Computed values

* Au2 La1 Pd3 in P6/mmm: r2SCAN meta-GGA E_f -0.65 eV atom⁻¹
* As1 Cs1 Cu2 O4 in I4_1/amd, spin-unpolarized: r2SCAN meta-GGA E_f -1.19 eV atom⁻¹
* Ag3 Cs1 S2 in P-3m1: r2SCAN+rVV10 E_f -0.49 eV atom⁻¹
* Mn(CN)2 in P-43m: r2SCAN meta-GGA E_f 0.12 eV atom⁻¹; vs experimental value: Mn(CN)2 (Pn-3m): formation enthalpy 60.7 kJ/mol (single crystal, 298 K)